Simulation summary

| compound | symmetry | functional | temperature coefficient of resistivity at 300 K [% per K] | electrical resistivity at 77 K [μΩ·cm] | 300 K resistivity of a 8 nm line along the most conductive of the three axes [μΩ·cm] | current-weighted carrier mean free path ℓ (300 K) [nm] | Drude relaxation time at 300 K [fs] | κ_e (Wiedemann–Franz, 300 K) [W/(m·K)] |
|---|---|---|---|---|---|---|---|---|
| Sc4P3Se | Cmmm | r²SCAN | 0.41 | 1.2 | 30 | 15 | 21 | 50 |